Computed values

## self-trapped holes (a peroxide at charge +2) in amorphous Ga-Zn oxide (Ga:Zn = 5:1), on atoms within a few Å of an O site at the top of the valence band, originally bonded to Ga at 1.81 Å, Zn at 1.88 Å, Zn at 1.96 Å, Fermi level at the conduction band minimum, against the perfect film
DD-PBE0 results
remark: a learned potential made the glass; not checked against measurements, and a related check on crystals missed; one site in one model
formation energy (charge +2): 6.65 eV